Computed values

DFT-r2SCAN run on H interstitial in amorphous In-Sc-O (In:Sc = 5:1), q = -1, H–In = 1.79 Å, nearest O at 2.33 Å from H (remark: a learned potential made the glass; this method's wavenumbers just missed their lab check) finished: highest harmonic wavenumber of H = 1582 cm-1, Bader charge of H = -0.44 e
DFT-r2SCAN run on V_O+H complex in a-InNbO with In:Nb = 5:1, q = +1, H–In = 1.80 Å, nearest O at 2.87 Å from H (remark: a learned potential made the glass; this method's wavenumbers just missed their lab check) finished: highest harmonic wavenumber of H = 1425 cm-1, Bader charge of H = -0.43 e
DFT-r2SCAN run on an O vacancy holding one H in amorphous In-Al-Zn oxide (In:Al:Zn = 3:1:2), charge -1, with H bonded to Zn at 1.75 Å, In at 2.09 Å, and 2.50 Å from the nearest O (remark: a learned potential made the glass; this method's wavenumbers just missed their lab check) finished: highest harmonic wavenumber of H = 1118 cm-1, Bader charge of H = -0.49 e
DFT-r2SCAN run on interstitial H in amorphous In-Mg oxide (In:Mg = 5:1), charge -1, with H bonded to In at 1.77 Å, Mg at 2.36 Å, and 2.40 Å from the nearest O (remark: a learned potential made the glass; this method's wavenumbers just missed their lab check) finished: highest harmonic wavenumber of H = 1672 cm-1, Bader charge of H = -0.45 e
DFT-r2SCAN run on H at an interstitial site in amorphous In-Ga-Sn oxide (In:Ga:Sn = 4:1:1 at. ratio), q = -1, H–In = 1.79 and 2.04 Å, nearest O at 2.32 Å from H (remark: a learned potential made the glass; this method's wavenumbers just missed their lab check) finished: highest harmonic wavenumber of H = 1531 cm-1, Bader charge of H = -0.36 e
DFT-r2SCAN run on H interstitial in amorphous In-W-O (In:W = 14:1), q = -1, H–In = 1.72 and 1.86 Å, nearest O at 2.45 Å from H (remark: a learned potential made the glass; this method's wavenumbers just missed their lab check) finished: highest harmonic wavenumber of H = 2062 cm-1, Bader charge of H = -0.40 e
DFT-r2SCAN run on interstitial H in amorphous In-W-Zn oxide (In:W:Zn = 3:1:2), charge -1, with H bonded to Zn at 1.69 Å, In at 2.13 Å, and 2.55 Å from the nearest O (remark: a learned potential made the glass; this method's wavenumbers just missed their lab check) finished: highest harmonic wavenumber of H = 1252 cm-1, Bader charge of H = -0.43 e
DFT-r2SCAN run on V_O+H complex in a-InLaO with In:La = 5:1, -1 charge state, H–In and H–La bond lengths 1.80 and 2.61 Å, shortest H···O distance 2.48 Å (remark: a learned potential made the glass; this method's wavenumbers just missed their lab check) finished: highest harmonic wavenumber of H = 1594 cm-1, Bader charge of H = -0.45 e
DFT-r2SCAN run on interstitial H in amorphous In-Ga-Mg oxide (In:Ga:Mg = 1:1:1), charge -1, with H bonded to Ga at 1.76 Å, Mg at 2.08 Å, Mg at 2.17 Å, and 2.46 Å from the nearest O (remark: a learned potential made the glass; this method's wavenumbers just missed their lab check) finished: highest harmonic wavenumber of H = 1340 cm-1, Bader charge of H = -0.63 e
DFT-r2SCAN run on H interstitial in amorphous In-Hf-O (In:Hf = 5:1), total charge -1, H lying 2.45 Å from the closest O and forming bonds of 1.91, 1.97 and 2.32 Å to In (remark: a learned potential made the glass; this method's wavenumbers just missed their lab check) finished: highest harmonic wavenumber of H = 1424 cm-1, Bader charge of H = -0.50 e